Calculated properties

According to DFT-r2SCAN, an O–O defect pair (O_N–O_N) in AlN (charge -2, atom: Al with 1 O at 1.72 Å, 2 N at 1.90 to 1.91 Å and 1 Al at 2.53 Å, 1.7 Å from the defect) (remark: leaves out electrons in basins with no nucleus) has a Bader charge of Al (ground state) of 1.97 e and a change in the Bader charge of Al (from the perfect crystal) of -0.43 e.

According to DFT-HSE06, a vacancy–H defect pair (Vac_N–H_i) in GaN (charge +1, spin 1/2, about Cs symmetry, nucleus: Ga with 3 N at 1.91 to 1.95 Å, with the most spin, mean of 2 alike) (remark: this charge is never the stable one; the isotropic part lacks core polarization) has an isotropic ⁶⁹Ga hyperfine coupling a of 764 MHz and an axial ⁶⁹Ga hyperfine coupling b (A∥ = a + 2b) of 53.2 MHz.

At the r2SCAN+rVV10//rev-vdW-DF2 level, a homoepitaxial Rh adatom layer on Rh(211) (1.07 nm² of surface per periodic cell) (remark: not checked against measurements; at best metastable in rev-vdW-DF2; a forced packing, past saturation; the slab's lower magnetic state isn't used) shows a mean formation energy per adsorbate (17.8 per nm², against Rh(s)) of 0.27 eV.

At the BEEF-vdW on rev-vdW-DF2 geometries level, an ordered monolayer of the amine C6H7N (R-NH2 → RNH2*, R = phenyl) on bare (001)-oriented monoclinic WO3 surface (Γ = 1.84 molecules nm⁻², 1/cell) (remark: this kind of calculation missed its lab check; such changes were mostly too negative) shows a change in work function on coating (the step in the vacuum level, with no band bending) of -1.05 eV.

According to ωB97M-V//r2SCAN+rVV10, MeCHO adsorbed on amorphous Si3N4 with 4.3 NH2 and 4.3 NH per nm² (coverage 0.86 per nm², reacted: its O on 1 Si, 1 of its C on 1 N, inserted into a surface bond, and in the surface 1 Si-N bond opened) (remark: not checked against measurements; one small patch, and a learned potential made the glass; the surface is metastable, as it has a lower form; other products may be lower) has a reactive adsorption energy from the gas (negative if exothermic) of -1.59 eV.

At the RPBE//r2SCAN+rVV10 level, the reaction N-H* + MoO2Cl2 → N-MoO2Cl* + HCl (first ligand exchange) on aminated monoclinic HfO2(001), with 3.8 bridging NH2 and 3.8 bridging OH per nm² (cell cross-section 1.06 nm² parallel to the surface) (remark: not checked against measurements) shows an adsorption energy before reaction (negative if bound) of -0.05 eV, a reaction energy (from the separated reactants to the separated products) of 1.00 eV, a reaction energy (from the separated reactants to the separated products, at the best site found) of 0.91 eV, a reaction energy (from the separated reactants to the adsorbed products, before desorption) of 1.05 eV and a desorption energy of the gaseous product of -0.06 eV.

According to RPBE//r2SCAN+rVV10, Br-adsorbed TiN(100) (θ = 2.8 Br/nm², initially adsorbate-free surface) (simulation cell with a 0.71 nm² cross-section parallel to the surface) has a work function of 5.11 eV and a change in work function from the unmodified surface of 2.48 eV.

At the optB88-vdW//r2SCAN+rVV10 level, the reaction HfCl4 → HfCl3* + Cl* at a full inhibitor layer of aniline (bound by aniline → C6H6N* + ½ H2; 3.9 per nm²) on clean (100) surface of copper (cell footprint 1.01 nm²) (remark: not checked against measurements; the inhibitors move aside, over an unknown barrier) shows a reaction energy (from the separated reactants to the adsorbed products) of -0.63 eV.

At the LAK on r2SCAN geometries level, an O atom (bonded to 1 In and 2 Ga; 2.84 Å from the defect) at interstitial H (charge -1; as H on metal; nearest metals Zn at 1.7 Å, In at 1.8 Å, Zn at 2.9 Å, In at 3.2 Å and Ga at 3.3 Å) in low-density a-InGaZnO4 (ρ = 4.75 g/cm³) (remark: such values missed their lab check; a learned potential made the glass; usually not the lowest form at this charge) shows a quadrupole coupling C_Q of ¹⁷O of 4.99 MHz.

At the r2SCAN+rVV10 level, neodymium-doped zinc blende AlN, 16.7 at.% on the cation sublattice (zero stress, one Al40Nd8N48 special quasirandom structure (SQS)) (remark: not checked against measurements) shows a lattice constant a of 4.540 Å.

At the harmonic transition-state theory on RPBE//rev-vdW-DF2 level, the H-transfer step from adsorbed SiHF3 to the Mo(110) surface, SiHF3* → SiF3* + H* (remark: it probably has a faster way to split; no saddle, as the path falls straight to the products) shows a log10 of the backward rate constant in s⁻¹ (300 °C, per site at unit coverages) of 2.0 and a log10 of the reaction probability per collision from the gas (300 °C) of -4.6.

At the LAK on r2SCAN geometries level, an O atom (bonded to 1 In and 3 Zn; 3.99 Å from the defect) at interstitial H (charge -1; as a hydroxyl; nearest metals In at 2.3 Å, Zn at 2.4 Å, Zn at 2.5 Å, Zn at 2.5 Å and Zn at 2.6 Å) in amorphous In-Zn-O with In:Zn = 1:5 (remark: such values missed their lab check; a learned potential made the glass; metals trap two of the electrons, and in HSE06 such forms are almost never as stable as charge +1; the sign means little, as η is near 1) shows a quadrupole coupling C_Q of ¹⁷O of 1.86 MHz.

At the ωB97X-D3(BJ) level, the gas-phase addition RuO4 + CH3OH → RuO3(CH3O)(OH) shows a Hirshfeld charge on the Ru in the first reactant of 1.07 e, a H-O distance (reacting bond in the second reactant) of 0.96 Å and a H-O Mayer bond order (reacting bond in the second reactant) of 0.98.

At the DFT-PBEsol level, rutile TiO2 with 1 Pb_Ti and 1 V_O per 16-f.u. cell (most stable configuration found, cell and ions fully relaxed, Cm symmetry) (remark: not checked against measurements; the rutile cell is partly reconstructed; the rutile cell can't hold a distortion that may lower it) shows a lowest zone-center optical phonon (47-atom cell, no LO-TO splitting) of 61 cm-1 and a highest zone-center optical phonon (47-atom cell, no LO-TO splitting) of 843 cm-1.

At the DFT-r2SCAN level, vacancy-mediated N diffusion on the Si sublattice in Si (path: the lowest for long-range travel, charge -1) shows a migration barrier of 2.82 eV.

According to r2SCAN+rVV10, a 5-atom gold nucleus on the clean MgO(100) surface (energetically best arrangement flat on the substrate) (remark: the flat form isn't level) has a shortest Au-Au distance within the cluster of 2.60 Å, a shortest distance to a surface O atom of 2.34 Å, a net Bader charge on the cluster of -0.60 e, a net Hirshfeld spin moment on the cluster of 0.8 μB and an adhesion energy against the free cluster frozen in this shape (positive if bound) of 2.69 eV.

At the B2GP-PLYP-D3(BJ)//ωB97X-D3(BJ) level, the gas-phase dissociative ionization e⁻ + WF6(NHMe2) → WF6 + HNMe2⁺ + 2 e⁻ (remark: not checked against measurements) shows a thermochemical threshold energy at 0 K of 8.86 eV.

At the r2SCAN+rVV10 level, one Rh adatom on free-standing monolayer 1H-MoS2 with two S vacancies, one per face at the closest possible separation, under 4% biaxial tensile strain (at the relaxed adatom position) shows a Bader charge of Rh of -0.38 e, a Hirshfeld moment of Rh of 0.58 μB, a net spin moment of 1 μB and a shortest Rh-Mo distance of 2.51 Å.

At the DFT-r2SCAN level, As-doped 3C-SiC (F-43m, 4.5×10²⁰ cm⁻³, 0.926% of C sites substituted) (periodic charge-neutral doping, pristine r2SCAN lattice constants, SOC not included) (remark: not checked against measurements) shows a shift of the valence band edge on doping (aligned at the host's cores) of 0.006 eV, a spectral weight kept by the valence band edge of 97 %, a share of the valence band edge on As of 1.9 %, a shift of the conduction band edge on doping (aligned at the host's cores) of -0.041 eV, a spectral weight kept by the conduction band edge of 99 % and a share of the conduction band edge on As of 0.9 %.

According to LAK on r2SCAN geometries, an O atom (bonded to 1 In, 1 Ga and 1 Zn; 2.89 Å from the defect) at an O vacancy (charge 0; the missing O was bonded to 1 In, 1 Ga and 1 Zn; nearest metals Zn at 1.7 Å, In at 1.8 Å, Ga at 2.4 Å, Zn at 2.9 Å and In at 3.2 Å) in amorphous In-Ga-Zn oxide (In:Ga:Zn = 2:1:2) (remark: such values missed their lab check; a learned potential made the glass) has a quadrupole coupling C_Q of ¹⁷O of 4.40 MHz.

At the DFT-r2SCAN level, SiO2 (space group #152) (alpha-quartz lattice, isotropic in-plane tensile strain on (10-10), stress-free in the perpendicular direction) (remark: on a k-mesh that may miss the band edges) shows a calculated band gap (at 22.5% biaxial strain) of 2.52 eV.

According to binary-encounter-Bethe (BEB) theory on Hartree-Fock orbitals with an ωB97M-V threshold, gaseous AlH(OH)2 (name: hydridodihydroxoaluminium) (remark: not checked against measurements) has a peak total electron-impact ionization cross section of 6.40 Å² and an electron energy at the peak of the ionization cross section of 84 eV.

At the rev-vdW-DF2 level, Zn on W's site in free-standing monolayer 2H-WS2 shows a most stable charge with Fermi level in mid gap of 0.00 e.

According to transition-state theory on PBE0-D3(BJ), the gas-phase reaction Al(OiPr)3 → AlH(OiPr)2 + Me2CO (remark: not checked against measurements; the saddle lies below the separated products) has a log10 of the high-pressure rate constant in s⁻¹ (200 °C) of -1.3, a log10 of the high-pressure rate constant in s⁻¹ (300 °C) of 1.5 and a log10 of the high-pressure rate constant in s⁻¹ (400 °C) of 3.5.

At the ωB97M-V//PBE0-D3(BJ) level, the gas-phase reaction [La(SMe)3]2 → 2 La(SMe)3 (remark: not checked against measurements) shows a dissociation enthalpy at 298 K of 277.0 kJ/mol, a Gibbs energy of reaction at 298 K and 1 bar of 220 kJ/mol, a Gibbs energy of reaction at 500 K and 1 bar of 180 kJ/mol and a Gibbs energy of reaction at 700 K and 1 bar of 142 kJ/mol.

At the r2SCAN+rVV10 level, tricarbonyl(trimethylenemethane)ruthenium adsorbed on a full inhibitor layer of CF3COOH (bound by CF3COOH → C2O2F3* + ½ H2; 6.3 per nm²), less one molecule per cell, on clean (0001) surface of ruthenium (cell footprint 1.57 nm²) (remark: not checked against measurements) shows a molecular adsorption energy (negative if bound) of -0.35 eV.

According to a collision-limit estimate on CCSD(T)//PBE0-D3(BJ), the gas-phase reaction TiCl4(OH2) → TiCl4 + H2O (remark: not checked against measurements; at the collision or kT/h limit) has a log10 of an upper bound on the high-pressure rate constant in s⁻¹ (200 °C) of 13.0.

At the RPBE level, V_Al on Al-terminated C15-Al2Lu(111) (most stable bulk-truncated termination) (remark: the same calculation in r2SCAN missed its lab check on pure metals' adatoms) shows a migration barrier of 0.67 eV and an activation energy of diffusion, formation plus migration (stoichiometric crystal at 300 °C) of 1.58 eV.

According to CCSD(T)//ωB97X-D3(BJ), the gas-phase dissociative ionization e⁻ + NHEt → NEt + H⁺ + 2 e⁻ (parent molecule: ethylaminyl radical) (remark: not checked against measurements) has a thermochemical threshold energy at 0 K of 17.23 eV.

According to ωB97M(2) with measured sublimation enthalpies, the reaction Ir(MeCp)(chd)(g) + 24 H2O(g) → Ir(s) + 12 CO2(g) + 63/2 H2(g) (chd: 1,3-cyclohexadiene) (remark: the same calculation in ωB97M-V missed its lab check) has a reaction enthalpy at 298 K of 9.55 eV.

At the PBEsol on r2SCAN geometries level, a Cu atom occupying a Hf lattice site in HfB2 (space group #191) (rich conditions defined by equilibrium with the elemental solids or by vacancy formation energies falling to zero, other intermetallic or compound phases disregarded) (remark: not checked against measurements; may not be converged with the cell's size) shows a solution energy (Hf-rich, Cu from bulk Cu) of 4.96 eV and a solution energy (B-rich, Cu from bulk Cu) of 1.73 eV.

According to ωB97M-V without VV10//ωB97X-D3(BJ), gaseous TaO(OH)2 (name: dihydroxooxotantalum) (remark: not checked against measurements) has a mean static electronic polarizability of 8.01 Å³.